First-principles data

At the r2SCAN+rVV10 level, an isolated slab with 8 metal-atom layers built from bulk ferroelectric Pca21 ZrO2 in the (101) orientation (polar axis [001], adsorbed species: OH⁻ (positive face) and H⁺ (negative face), 2 each per 37 Å²) (remark: not checked against measurements; it may have no barrier to the lower form; only metastable) shows a mean bond length in cation layer 1 (counted from the polarization's positive face) of 2.041 Å, a mean bond length in cation layer 2 (counted from the polarization's positive face) of 2.147 Å, a mean bond length in cation layer 3 (counted from the polarization's positive face) of 2.178 Å, a mean bond length in cation layer 4 (counted from the polarization's positive face) of 2.163 Å, a mean bond length in cation layer 5 (counted from the polarization's positive face) of 2.152 Å and a mean bond length in cation layer 6 (counted from the polarization's positive face) of 2.167 Å.
According to r2SCAN+rVV10, an isolated slab with 6 metal-atom layers built from bulk P21/c Hf0.5Zr0.5O2 in the (010) orientation (ordered in alternate Hf and Zr planes, 2×1 simulation cell, zero adsorbate coverage) (remark: not checked against measurements) has a mean bond length in cation layer 1 (counted from the surface, mean of both faces) of 2.084 Å, a mean bond length in cation layer 2 (counted from the surface, mean of both faces) of 2.136 Å and a mean bond length in cation layer 3 (counted from the surface, mean of both faces) of 2.127 Å.
At the r2SCAN+rVV10 level, a free-standing (100) film of 6 cation layers cut from monoclinic (P21/c) HfO2 (with 1 HF taken up on each face per 27 Å² cell) (remark: not checked against measurements) shows a mean bond length in cation layer 1 (counted from the surface, mean of both faces) of 2.087 Å, a mean bond length in cation layer 2 (counted from the surface, mean of both faces) of 2.124 Å and a mean bond length in cation layer 3 (counted from the surface, mean of both faces) of 2.125 Å.